DFT results

Q: What does DFT (r2SCAN) give for InZr₅Sb₂ (I4/mcm, tetragonal)?
A: The mean Bader charge on zirconium atoms is 0.97 e, the mean Bader charge on indium atoms is -1.39 e and the mean Bader charge on antimony atoms is -1.73 e.

Task: estimate the r²SCAN+rVV10 result for RbRuN₆H₁₈Cl₄O₈ (R3̄, rhombohedral).
Answer: onset of opposite-spin states below the top of the valence band 0.46 eV and conduction band edge splitting ΔEc between spin channels 2.89 eV